Task: estimate the PET-MAD-S 1.6 (machine-learned potential) result for Zr2Si in P-62m.
Answer: heat of formation -0.8 eV per atom
Experiment gives Zr2Si (I4/mcm) a formation enthalpy of -209.2 kJ/mol.

Task: estimate the HSE06+D3 result for C$_{20}$H$_{16}$Br$_2$ in P$\bar{1}$ (-0.8% equibiaxial strain in (001)).
Answer: largest H–ligand distance in the first coordination shell 1.086 angstrom and ε$_⊥$ (normal to the (001) plane) 0.224 %

Task: estimate the DD-PBE0 result for HfTeHI in R3m (+2.25% shear strain between [1-100] and [0001]).
Answer: calculated direct band gap 2.570 eV

Q: What does DFT-PBEsol give for Ba$_2$FePtO$_6$ in Fm$\bar{3}$m?
A: The mean atomic volume is 13 Å³ per atom.

Task: estimate the DFT-PBEsol result for PtCoCu6 in P4/mmm (+2.4% biaxial strain in the (001) plane, other dimensions held).
Answer: mean nearest-neighbor separation 2.552 angstrom, d$_{min}$(Cu–first shell) 2.527 angstrom and largest Cu–ligand distance in the first coordination shell 2.632 angstrom

Task: estimate the DFT-PBEsol result for U2RhC2 in I4/mmm.
Answer: heat of formation -0.3 eV per atom

Task: estimate the DFT-r2SCAN result for ordered K0.25Rb0.75LiTe in #107 (-1.5% equibiaxial strain in (001)).
Answer: mean atomic volume 32 Å³ per atom

Q: What does DFT (LDA) give for NiRe$_2$O$_8$ (nickel perrhenate) in P$\bar{3}$ (magnetic ordering: UUD)?
A: The net magnetization is 0.1 Bohr magnetons per atom.